- hydroxylated α-cristobalite SiO2(101) with 4.9 single silanols per nm², reaction O-Hf(NEt2)3* + H2S → O-Hf(NEt2)2(SH)* + HNEt2 (co-reactant's ligand exchange; following O-H* + Hf(NEt2)4 → O-Hf(NEt2)3* + HNEt2; the grafted Hf is bonded to one O and one OH of the surface), 1.63 nm² cell: RPBE//r2SCAN+rVV10 (remark: r2SCAN+rVV10 missed its lab check on barriers; a higher saddle may lie on the way; a lower path may exist) activation energy from the adsorbed state 0.84 eV, E_TS − E(separated reactants) 0.82 eV, reverse activation barrier measured from the adsorbed final state 0.80 eV
- otherwise H-saturated Si(111), reaction SiHCl3(g) → SiHCl2* + Cl* (dissociative adsorption) at two neighbouring top atoms (bare Si and bare Si), 1.15 nm² cell: RPBE//r2SCAN+rVV10 (remark: r2SCAN+rVV10 missed its lab check on barriers) activation energy from the adsorbed state 0.29 eV, E_TS − E(separated reactants) 0.49 eV, ΔE‡_rev 2.23 eV, overall energy barrier (largest rise from any state to a later one) 0.49 eV